First-principles data

Cd5HgS3Se3 [Cm], neutral Se vacancy (site 3 of 3), 36-atom cell by HSE06 -> calculated maximum bandgap in the neighbourhood of the Fermi energy 1.731 eV, calculated electronic gap between occupied and empty levels 1.731 eV
Ta<sub>2</sub>WMn, (100) slab, slab thickness ca. 9 Å, Miller indices {110} in the underlying cubic lattice, Fe substitution at the outermost Mn positions by PBEsol -> electron work function 4.68 eV
Cd2Zn4SSe5 [Cm] by HSE06 -> E<sub>form</sub> -0.82 eV/atom
MgTi5N6 [C2/m], (010) surface, 4.5 Å film by HSE12s (remark: doubtful: it includes the strain energy of another functional's geometry) -> E<sub>surf</sub> 3.78 J m-2
MgCu4P2 [P42/mnm] by HSE06 (remark: doubtful: it includes the strain energy of another functional's geometry) -> E<sub>form</sub> -0.28 eV/atom
Nb<sub>3</sub>WMn<sub>8</sub> [P3m1, no. 156], neutral antisite Mn on the Nb sublattice (MnNb) (next to 12 Mn, 3 Nb and 1 W), 36-atom supercell, referenced to the pure elements by r2SCAN (remark: doubtful) -> E<sub>f</sub> -2.77 eV
CsLi2Sb [Pmmn], Sn substituting for Sb, 1 in 8 by HISS (remark: doubtful: the run may have ended in a false, metastable or unconverged electronic or spin state) -> calculated maximum bandgap in the neighbourhood of the Fermi energy 0.745 eV, highest spin moment of any atom 0.235 Bohr magnetons
MnIr<sub>2</sub>Co [I-4m2, no. 119] by PBEsol -> E<sub>form</sub> -0.09 eV/atom
TaVGe [Pnma], (010) surface, 5.1 Å film by r2SCAN+D3(BJ)-ATM -> N(E) within ~0.2 eV of E<sub>F</sub> 0.621 states/eV per atom, spin polarization ratio near the Fermi energy 31.96 %, highest spin moment of any atom 1.943 Bohr magnetons
Ni<sub>3</sub>GeSe<sub>4</sub>(100) surface [I-42m, no. 121], thickness t = 8.1 Å by PBEsol+DMFT -> maximum PM-phase persistent d-shell moment 0.396 Bohr magnetons, largest instantaneous d-shell magnetic moment 1.062 Bohr magnetons, quasiparticle mass renormalization 1.676
ZrCuAl<sub>2</sub> [P4/mmm, no. 123], neutral interstitial C (C<sub>i</sub>), 32-atom supercell, referenced to the pure elements by SG4 (remark: doubtful: it includes the strain energy of another functional's geometry) -> E<sub>f</sub> 0.67 eV
ScAl2 [P63/mmc], (10-10) surface, 13.8 Å film by LDA -> electron work function 3.85 eV